{"compound": "HfPtS3Te", "space_group": "P3m1", "method": "HSE06", "onset of strong absorption (10 per μm) [eV]": 1.749, "reflectance at 589 nm [%]": 40.92, "refractive index at 589 nm": 3.865, "extinction coefficient at 589 nm": 1.581, "refractive index at 193 nm": 2.583, "extinction coefficient at 193 nm": 1.863}
{"compound": "CuC2N3", "space_group": "Cmcm", "system": "+1.2% shear strain between [001] and [100]", "method": "DD-RSH-CAM", "onset of strong absorption (10 per μm) [eV]": 5.106, "reflectance at 589 nm [%]": 10.73, "refractive index at 589 nm": 1.974, "extinction coefficient at 589 nm": 0.000, "refractive index at 193 nm": 2.190, "extinction coefficient at 193 nm": 0.960}
{"compound": "C5N4", "space_group": "R3c", "system": "+2% biaxial strain in the (11-20) plane", "method": "HSE06+D3", "onset of strong absorption (10 per μm) [eV]": 7.960, "reflectance at 589 nm [%]": 5.223, "refractive index at 589 nm": 1.593, "extinction coefficient at 589 nm": 0.000, "refractive index at 193 nm": 1.862, "extinction coefficient at 193 nm": 0.000}
{"compound": "HP-clinoenstatite magnesium metasilicate", "system": "(100) biaxial strain, ε = -1%", "experimental value": "unstrained MgSiO3 (clinoenstatite): refractive index 1.66 (at 589 nm, single value)", "method": "mBEEF", "onset of strong absorption (10 per μm) [eV]": 7.650, "reflectance at 589 nm [%]": 5.866, "refractive index at 589 nm": 1.639, "extinction coefficient at 589 nm": 0.000, "refractive index at 193 nm": 1.827, "extinction coefficient at 193 nm": 0.017}
{"compound": "monoclinic Cd₅Mg₂S₅Se₂", "space_group": "No. 8", "method": "r2SCANh", "onset of strong absorption (10 per μm) [eV]": 3.623, "reflectance at 589 nm [%]": 16.98, "refractive index at 589 nm": 2.402, "extinction coefficient at 589 nm": 0.002, "refractive index at 193 nm": 2.576, "extinction coefficient at 193 nm": 1.561}
{"compound": "MgZnGa2Al2O8", "space_group": "Imm2", "system": "-1.5% biaxial strain in the (001) plane", "method": "HSE06", "onset of strong absorption (10 per μm) [eV]": 6.416, "reflectance at 589 nm [%]": 7.157, "refractive index at 589 nm": 1.730, "extinction coefficient at 589 nm": 0.000, "refractive index at 193 nm": 1.959, "extinction coefficient at 193 nm": 0.153}
{"compound": "CaZrO3", "space_group": "Amm2", "system": "on the lattice of PbZrO3", "experimental value": "unstrained CaZrO3 (orthorhombic perovskite, Pnma): refractive index 2.06 (at 589 nm, greatest principal value)", "method": "HSE06", "onset of strong absorption (10 per μm) [eV]": 6.154, "reflectance at 589 nm [%]": 9.876, "refractive index at 589 nm": 1.917, "extinction coefficient at 589 nm": 0.000, "refractive index at 193 nm": 2.657, "extinction coefficient at 193 nm": 0.271}
{"compound": "MgGa2SnN4", "space_group": "Fmm2", "method": "HSE06", "onset of strong absorption (10 per μm) [eV]": 4.044, "reflectance at 589 nm [%]": 15.59, "refractive index at 589 nm": 2.305, "extinction coefficient at 589 nm": 0.000, "refractive index at 193 nm": 2.659, "extinction coefficient at 193 nm": 0.766}